Calculated properties

According to rev-vdW-DF2, the (010) surface of TaNbP2 in Pc (14.1 Å film) (remark: doubtful: it includes the strain energy of another functional's geometry) has a surface energy of 2.62 J/m². At the PBE+D3 level, the (100) surface of Mg2SnSiN4 in I-4 (7.1 Å film) (remark: doubtful: the cells may differ in a second way, such as a distortion that only some of them made, so their differences needn't come from the stated change) shows a theoretical band gap of 0.00 eV. At the DFT-r2SCAN level, the (100) surface plane of TaW in Cmmm, orthorhombic (11.2 Å film) shows a density of states within about 0.2 eV of the Fermi level of 1.019 states/eV per atom. At the DFT (LDA) level, a nanosheet of ordered WS<sub>1.5</sub>Se<sub>0.5</sub> in Pm, monoclinic (2 layers) (remark: doubtful) shows an electron affinity of 4.11 eV.